At the HSE06 level, a C dangling bond (backed by three C, a C on a Si site of the top layer) with added SH near the interface of SiO2 on the polar faces of 4H-SiC (model 4) (1.1 Å into the 4H-SiC from its (0001) silicon-face interface with SiO2 (interface 1)) (remark: one site in one model; one charge is only metastable; a lower structure may be missing; the passivant also bonds to other atoms; its rebonding leaves an atom further out short of a bond; its depth differs with its charge; this method missed its lab check) shows a (+2/0) charge transition level above the VBM of 4H-SiC of -0.04 eV.